When Cr2O3 (R-3c) is measured, a = 4.95, c = 13.66 Å (corundum (Al2O3 type)). We ran r²SCAN+D3 on eskolaite (Cr₂O₃) and found that its lattice constant a is 4.931 Å and its lattice constant c is 13.612 Å. When Cr5Si3 in I4/mcm is calculated with AM05, the spin moment of Cr is 0.00 μB and the spin moment of Si is 0.00 μB.